Computed values

GGA-PBEsol run on Bi-alloyed Ru(0001), with a top-layer Bi fraction of 0.25 (remark: the clean slab's structure differs between functionals; the added element's arrangement is assumed) finished: WF = 4.17 eV